[DFT (r2SCAN)] Ir₃Se₂Te₄ [No. 12]: volume = 22.6 Å^3/atom
[HSEsol] ordered In₂Se₀.₂₅S₀.₇₅ [No. 8]: volume = 24.2 Å^3/atom
[PET-MAD-S 1.6 (machine-learned potential)] CsK2CdF5 [Immm]: volume = 19.4 Å^3/atom
[r²SCAN+SOC] BaPt2Al2 [P4/nmm]: volume = 20.9 Å^3/atom
[r²SCAN+D3(BJ)-ATM] HfWTi₂O₈ [No. 65]: volume = 11.1 Å^3/atom
[DFT (r2SCAN)] CaPd₄Ge₂ [No. 136]: volume = 17.2 Å^3/atom
[DFT (r2SCAN)] TaRhAl₂ [No. 123]: volume = 14.8 Å^3/atom
[hybrid DFT (HSE06)] BeZn2Se2Te [P3m1]: volume = 22.9 Å^3/atom